DFT results

## monoclinic ordered Sr0.2Ca0.8S(110) in C2/m, 11.4 Å thin film
HISS results
calculated energy gap: 3.2 eV

## LuNiAl2 in Cmcm
DFT-HSE06 results
calculated energy gap: 0.0 eV

## monoclinic ordered In0.1Ga0.3Al0.6As0.6Sb0.4 in C2
DFT-r2SCAN results
calculated energy gap: 1.1 eV

## potassium manganese fluoride (KMnF3), (100)-oriented slab, thickness ≈ 9 Å, Cl substituted for the outermost F
DFT-r2SCAN results
calculated energy gap: 2.6 eV

## LiFePb2O6 in C2/c
DFT-HSE06 results
remark: not the ground state
calculated energy gap: 1.6 eV

## orthorhombic aluminum niobate (AlNbO4) in P2_12_12, (010) surface, 7.4 Å thin film
DFT-r2SCAN results
calculated energy gap: 2.7 eV

## trigonal YGaI in P-3m1, free-standing 2D crystal, thickness 1 layer
rVV10 results
calculated energy gap: 0.0 eV

## SnZnSSe in P3m1, sheet, 2 layers
DFT-HSE06 results
calculated energy gap: 1.6 eV